Simulation summary

compound; symmetry; case; method; remark; result
HfSiO4; I4_1/amd; Bi on the Hf site, total magnetization (μB): 1 for q = 0, 0 for q = -1; r²SCAN + one-dimensional multiphonon theory with HSE06 coupling; "other routes probably dominate; such values missed their lab check badly, and real capture can be far faster"; direct NMP hole capture cross section, 300 K, charge state -1 1e-18 cm²
beta-Si3N4; P6_3/m; N vacancy adjacent to Hf on the Si site, N site in a shell of 3 Si, mean radius 1.73 Å, charge states +2 and +1 with net moments of 1 μB and 0 μB respectively; DD-r²SCAN + one-dimensional multiphonon theory with HSE06 coupling; "one charge is never the lowest (negative U); one vibration describes it poorly; other routes probably dominate; such values missed their lab check badly, and real capture can be far faster"; direct NMP hole capture cross section, 300 K, charge state +1 1.4e-21 cm²
wurtzite AlN; -; Se on the N site, total magnetization (μB): 0 for q = +1, 1 for q = 0; HISS + one-dimensional multiphonon theory with HSE06 coupling; "from an extrapolated curve; near or past the s-wave limit, so it only shows fast capture; such values missed their lab check badly, and real capture can be far faster"; electron capture cross-section σ_n at 300 K via direct multiphonon emission, defect charge q = +1 before capture 3.9e-13 cm²
quartz (SiO2); P3_221; P on the Si site adjacent to B on the Si site, net magnetization 1 μB (q = -1), 0 μB (q = -2), metastable geometry for q = -1; r²SCAN + one-dimensional multiphonon theory with HSE06 coupling; "one charge is never the lowest (negative U); the pair isn't bound at some charges; one vibration describes it poorly; the repulsion is overstated; such values missed their lab check badly, and real capture can be far faster"; electron capture cross-section σ_n at 300 K via direct multiphonon emission, defect charge q = -1 before capture 9.5e-23 cm²
zincite (ZnO); -; P on the O site, total magnetization (μB): 1 for q = +4, 0 for q = +3; DD-r²SCAN + one-dimensional multiphonon theory with HSE06 coupling; "it has rearranged away from the named sites; one charge is never the lowest (negative U); the same atoms are lower as another defect; an unsure charge correction; one vibration describes it poorly; from an extrapolated curve; depends on where the coupling is taken; such values missed their lab check badly, and real capture can be far faster"; electron capture cross-section σ_n at 300 K via direct multiphonon emission, defect charge q = +4 before capture 9.3e-16 cm²
monoclinic HfO2; P2_1/c; O vacancy adjacent to Mg on the Hf site, oxygen site having 3 hafnium neighbours, mean distance 2.08 Å, excess of spin-up over spin-down worth 0 μB at charge 0 and 1 μB at charge -1, charge 0 relaxed to a metastable form; HISS + one-dimensional multiphonon theory with HSE06 coupling; such values missed their lab check badly, and real capture can be far faster; electron capture cross-section σ_n at 300 K via direct multiphonon emission, defect charge q = 0 before capture 1.6e-15 cm²
4H-SiC; -; F interstitial adjacent to Mg on the Si site, at the h site of Si, total magnetic moment 1 μ_B for q = -2 and 0 μ_B for q = -3; HISS + one-dimensional multiphonon theory with HSE06 coupling; "one charge is never the lowest (negative U); the pair isn't bound at some charges; from an extrapolated curve; other routes probably dominate; such values missed their lab check badly, and real capture can be far faster"; direct NMP hole capture cross section, 300 K, charge state -3 4.9e-21 cm²
rutile (TiO2); -; Pd on the Ti site, total magnetization (μB): 2 for q = +2, 1 for q = +1; HISS + one-dimensional multiphonon theory with HSE06 coupling; "the same atoms are lower as another defect; depends on the cell's size; the host also self-traps holes; from an extrapolated curve; such values missed their lab check badly, and real capture can be far faster"; direct NMP hole capture cross section, 300 K, charge state +1 2.8e-15 cm²